Simulation summary

Task: estimate the r²SCAN result for RbGaPo₂ (space group I4/mcm, no. 140).
Answer: mean atomic volume 37.3 Å^3/atom

Task: estimate the r²SCAN result for CsTi₂W₇Si₁₈N₃₆ (space group P6̄m2, no. 187).
Answer: mean atomic volume 13.3 Å^3/atom

Q: What does r2SCAN+rVV10 give for RbYHf₂O₆ (space group P2₁/c, no. 14)?
A: The mean atomic volume is 14.1 Å^3/atom.

Task: estimate the r²SCAN result for Co₁₀As₃ (space group P6₃/mmc, no. 194).
Answer: mean atomic volume 13.7 Å^3/atom